MgAu on SiGe(001) by r2SCAN with HSE06 band edges (remark: this method failed its lab check) => Schottky barrier height for electrons 0.69 eV, Schottky barrier height for holes 0.35 eV
3C-SiC (110)–Ta3B4 interface by r2SCAN with HSE06 band edges (remark: this method failed its lab check) => Schottky barrier height for electrons 0.47 eV, Schottky barrier height for holes 1.75 eV
amorphous Zr0.9Ti0.1O2/GaN by r2SCAN with hybrid band edges (remark: a learned potential made the glass; this method failed a lab check: barrier for electrons) => conduction band offset (barrier for electrons) 1.267 eV
Si2CN4 (100) contacted by ZrC (100) by r2SCAN+rVV10 with HSE06 band edges (remark: this method failed a lab check: a barrier's change between two metals on one substrate) => Schottky barrier height for electrons 3.64 eV, Schottky barrier height for holes 2.13 eV
Ti3Ga on ZnTe(001) by r2SCAN with HSE06 band edges (remark: this method failed its lab check) => Schottky barrier height for electrons 1.32 eV, Schottky barrier height for holes 0.64 eV
AlGaN2 (0001)–Cr interface by r2SCAN with HSE06 band edges (remark: this method failed its lab check) => Schottky barrier height for electrons 1.48 eV, Schottky barrier height for holes 2.70 eV
cubic LaAlO3 (110) contacted by LuRh2 (110) by r2SCAN+rVV10 with HSE06 band edges (remark: this method failed a lab check: a barrier's change between two metals on one substrate) => Schottky barrier height for electrons 0.71 eV, Schottky barrier height for holes 4.16 eV
AlInN2 (010) [wurtzite (10-10)] contacted by Zr (0001) by r2SCAN+rVV10 with HSE06 band edges (remark: this method failed a lab check: a barrier's change between two metals on one substrate) => Schottky barrier height for electrons 0.80 eV, Schottky barrier height for holes 1.72 eV
BiTaO4 (100) contacted by Nb2C (100) by r2SCAN+rVV10 with HSE06 band edges (remark: this method failed a lab check: a barrier's change between two metals on one substrate) => Schottky barrier height for electrons 1.34 eV, Schottky barrier height for holes 2.87 eV
GaP (110) contacted by AuSn (0001) by r2SCAN+rVV10 with HSE06 band edges (remark: this method failed a lab check: a barrier's change between two metals on one substrate) => Schottky barrier height for electrons 1.59 eV, Schottky barrier height for holes 0.62 eV
ScNi2Ga on CdTe(001) by r2SCAN with HSE06 band edges (remark: this method failed its lab check) => Schottky barrier height for electrons 0.11 eV, Schottky barrier height for holes 1.14 eV
amorphous Hf0.8Be0.2O1.8 on 4H-SiC by r2SCAN with hybrid band edges (remark: a learned potential made the glass; this method failed a lab check: barrier for electrons) => conduction band offset (barrier for electrons) 1.034 eV